Calculated properties

Within r2SCAN+rVV10, the (110) surface plane of CsCl-type ScPt is found to have a surface energy γ of 1.5 J/m². The (111) surface plane of AgSe [Fm-3m] was studied in DFT (r2SCAN), where its surface energy γ equals 0.5 J/m². Within r2SCAN+rVV10, the (01-11) surface of Cd3Br2 [P-3m1] is found to have a surface energy γ of 0.1 J/m². Within DFT (PBE), the (114) surface of IrBe2B2 [I4/mmm] is found to have a surface energy γ of 0.8 J/m².